Calculated properties

With DFT-r2SCAN, we obtain for Li₂PbSiO₄ (#121) a static dielectric constant of 34.9.

Calculations on Mo₄PdP₅ (#194) with DFT-r2SCAN yield a formation energy of -0.63 eV per atom.

Calculations on beta-CaB₄O₇ with G0W0@r²SCAN yield a theoretical excess of the least direct gap over the band gap by G0W0, before the exciton of 0.38 eV.

With DFT-r2SCAN, we obtain for MnPdCuSn (R-3m) a largest atomic moment of 4.17 μB, a magnetisation of 0.80 T, a size of the spin polarisation at Fermi level of 9 % and a lead of parallel spins over the best other order of 16 meV per magnetic atom.